Calculated properties

Q: What does PBE+U give for Fe₅Zn₃Cr₄O₁₆ [C222]?
A: The average volume per atom is 11.1 Å³/atom.